Simulation summary

Q: What does harmonic transition-state theory on r2SCAN+rVV10//rev-vdW-DF2 give for the surface reaction CH3CHCH_ads → CH3CCH_ads + H_ads on single-crystal Mo(110) (remark: the same calculation in rev-vdW-DF2 missed its lab check on barriers; no saddle, as the path falls straight to the products)?
A: The log10 of the reverse rate constant in s⁻¹ at 300 °C, per site at unit coverages is 1.2.

Q: What does harmonic transition-state theory on RPBE//rev-vdW-DF2 give for the reaction Ru(cymene)(chd)* → Ru(cyclo[C(CH(CH3)2)CHCHC(CH2)CHCH])(chd)* + H* on Ru(0001) (chd: 1,3-cyclohexadiene, cymene: p-cymene)?
A: The log10 of the reverse rate constant in s⁻¹ at 300 °C, per site at unit coverages is -5.7 and the log₁₀ of the surface reaction probability per collision from the gas phase at 300 °C is -16.9.

Task: estimate the harmonic transition-state theory on rev-vdW-DF2 result for CH3C(ads) → CH3(ads) + C(ads) on Al-terminated Al3Ta(110) (remark: this method missed its lab check on barriers; a lower minimum than the products' lies just after the saddle).
Answer: log10 of the reverse rate constant in s⁻¹ at 300 °C, per site at unit coverages 2.3

Q: What does harmonic transition-state theory on RPBE//rev-vdW-DF2 give for the surface reaction SiClI3_ads → SiClI2_ads + I_ads on C54-type TiSi2(131) terminated by both Si and Ti atoms (axis convention a < b < c) (remark: it probably has a faster way to split; no saddle, as the path falls straight to the products; a reactant or product has no intact minimum)?
A: The log10 of the reverse rate constant in s⁻¹ at 300 °C, per site at unit coverages is 0.0.

Task: estimate the harmonic transition-state theory on optB88-vdW//rev-vdW-DF2 result for AlI3(ads) → AlI2(ads) + I(ads) on CoAl(110) with mixed Al/Co termination (remark: the same calculation in rev-vdW-DF2 missed its lab check on barriers; a bond is so stretched that an adsorbate may be little more than its pieces; it probably has a faster way to split).
Answer: log10 of the reverse rate constant in s⁻¹ at 300 °C, per site at unit coverages 7.2

Q: What does harmonic transition-state theory on rev-vdW-DF2 give for the surface reaction CH4(a) → CH3(a) + H(a) on Rh(111) at a pre-existing CH3 coverage of 7.9 nm⁻² (1.01 nm² of surface per periodic cell) (remark: this method missed its lab check on clean surfaces' barriers; the layer rearranges into a higher form than its reference, and a lower one may exist; the barrier may be too high, as the path starts above the reactants' lowest state; the search may have missed a lower arrangement of the layer)?
A: The log10 of the reverse rate constant in s⁻¹ at 300 °C, per site at unit coverages is 10.5.

Task: estimate the harmonic transition-state theory on r2SCAN+rVV10//rev-vdW-DF2 result for CHOH* dissociation into CH* and OH* on the Co/Si-terminated CoSi(100) surface (remark: the same calculation in rev-vdW-DF2 missed its lab check on barriers; the energy of spin polarization is rev-vdW-DF2's; the slab's lower magnetic state isn't used).
Answer: log10 of the reverse rate constant in s⁻¹ at 300 °C, per site at unit coverages -4.1

Task: estimate the harmonic transition-state theory on optB88-vdW//rev-vdW-DF2 result for the splitting of C2H5* into CH3* and CH2* on the tetragonal WSi2(112) surface with silicon as the outermost layer (remark: the same calculation in rev-vdW-DF2 missed its lab check on barriers; the surface itself rearranges).
Answer: log10 of the reverse rate constant in s⁻¹ at 300 °C, per site at unit coverages -9.9